Computed values

| Formula | System | Theory | Remark | log10(kf/s⁻¹) at 200 °C | log10(kf/s⁻¹) at 300 °C | log10(kf/s⁻¹) at 400 °C |
|---|---|---|---|---|---|---|
| reaction Mo((CH3)3CN)2(N(CH3)2)2* → Mo((CH3)3CN)2(CH3NCH2)(N(CH3)2)* + H* on Mo(110) precovered with 9.1 CO per nm² | in-plane cell area 1.75 nm² | harmonic transition-state theory on RPBE//rev-vdW-DF2 | may be too fast, as any rise to the separated fragments isn't counted; the reactant is unbound in this method, so this means little | 10.9 | 11.4 | 11.7 |